Task: estimate the r2SCAN with HSE06 band edges result for a MgAu contact to GaAs(110) (remark: this method failed its lab check).
Answer: Φ$_{Bn}$ 0.73 eV and Φ$_{Bp}$ 0.49 eV

Task: estimate the HSE06 hybrid DFT result for interstitial Cl at the NiSi(100)/Si(111) interface (areal density 1.3 × 10¹⁴ cm⁻²) (remark: another sort of site lies lower; a lone dopant may differ; an idealized interface; the same calculation in r2SCAN failed its lab check).
Answer: electron barrier height 0.62 eV and Φ$_{Bp}$ 0.53 eV

Task: estimate the r2SCAN+rVV10 with HSE06 band edges result for ZnS(0001)A [P6$_3$mc] [4H polytype] contacted by MoSi$_2$(110) [I4/mmm] (remark: this method failed a lab check: a barrier's change between two metals on one substrate).
Answer: Φ$_{Bn}$ 2.24 eV and Φ$_{Bp}$ 1.20 eV

Q: What does r2SCAN with HSE06 band edges give for an Os contact to In$_2$AsP(110) (remark: this method failed a lab check: a barrier's change between two contacts on one III–V crystal; this method failed a lab check: a barrier's change between two nitrides or other such compounds on Si or Ge)?
A: The Φ$_{Bn}$ is -0.46 eV and the Φ$_{Bp}$ is 1.21 eV.

Q: What does r2SCAN with HSE06 band edges give for a PdH contact to ZnO(0001) (remark: this method failed its lab check)?
A: The Φ$_{Bn}$ is -0.06 eV and the Φ$_{Bp}$ is 2.55 eV.

Q: What does r2SCAN+rVV10 with HSE06 band edges give for Pm-3m FeNi3(110) on F-43m SiC(110) (remark: this method failed a lab check: a barrier's change between two metals on one substrate)?
A: The Φ$_{Bn}$ is 0.86 eV and the Φ$_{Bp}$ is 1.36 eV.

Task: estimate the r2SCAN with HSE06 band edges result for a Fe contact to 4H-SiC(000$\bar{1}$) (remark: this method failed its lab check).
Answer: Φ$_{Bn}$ 1.14 eV and Φ$_{Bp}$ 2.00 eV

Task: estimate the r2SCAN with HSE06 band edges result for a TaNi$_2$ contact to Ge(111) (remark: this method failed its lab check).
Answer: Φ$_{Bn}$ 0.56 eV and Φ$_{Bp}$ 0.09 eV

Q: What does r2SCAN meta-GGA give for B substituting for Si at the TiC(111)/4H-SiC(000$\bar{1}$) interface (areal density 3.05 × 10¹⁴ cm⁻²) (remark: the cell has a built-in field; a lone dopant may differ; an idealized interface; this method failed its lab check on Si and Ge)?
A: The electron barrier height is 1.07 eV and the Φ$_{Bp}$ is 1.53 eV.

Task: estimate the r2SCAN with HSE06 band edges result for a CoAl contact to InAlAs$_2$(001) (remark: this method failed a lab check: a barrier's change between two contacts on one III–V crystal; this method failed a lab check: a barrier's change between two nitrides or other such compounds on Si or Ge).
Answer: Φ$_{Bn}$ 0.50 eV and Φ$_{Bp}$ 0.86 eV

Q: What does r2SCAN with HSE06 band edges give for TiNi2Ga on AlGaAs2(001) (remark: this method failed its lab check)?
A: The Φ$_{Bn}$ is 0.67 eV and the Φ$_{Bp}$ is 1.07 eV.

Q: What does r2SCAN with HSE06 band edges give for a CaSi contact to Ga$_2$AsSb(110) (remark: this method failed a lab check: a barrier's change between two contacts on one III–V crystal; this method failed a lab check: a barrier's change between two nitrides or other such compounds on Si or Ge)?
A: The Φ$_{Bn}$ is 0.10 eV and the Φ$_{Bp}$ is 0.32 eV.